## Ti$_{2}$PdCu (I4/mmm)
r2SCAN meta-GGA results
titanium 3d occupation number per atom: 2.9
occupied Ti 3d band centre relative to E$_{F}$: -1.68 eV
palladium 4d occupation number per atom: 9.2
occupied Pd 4d band centre relative to E$_{F}$: -3.91 eV
copper 3d occupation number per atom: 9.7
occupied Cu 3d band centre relative to E$_{F}$: -3.33 eV